First-principles data

Crystal, Symmetry, Case, Functional, Result
IrCuH8, I-4, -, r²SCAN+D4, density 5.95 g/cm³
Li2Ca3, I4/mmm, -, r2SCAN meta-GGA, net moment 0.00 μB/atom
ordered Mg0.5Cd0.5Te, P-4m2, -, HSE06 hybrid DFT, net moment 0.00 μB/atom
H2Cl2O5, P1, -, r²SCAN+D4, energy above competing phases 175 meV/atom
Ba2Co2O5, Cc, -, r2SCAN meta-GGA, energy of formation -2.06 eV/atom
Cr2Ir3, P-3m1, non-spin-polarized, r2SCAN meta-GGA, calculated band gap 0.00 eV
Cd3Tl2Sb3, C2/m, -, r²SCAN+rVV10, volume 29.2 Å³/atom
ordered Cs0.5Rb1.5S, Pmc21, -, the Wannier-Mott model (on r²SCAN's masses and permittivity), binding energy of the exciton by the Wannier-Mott model 0.320 eV; radius of the exciton by the Wannier-Mott model 6.6 Å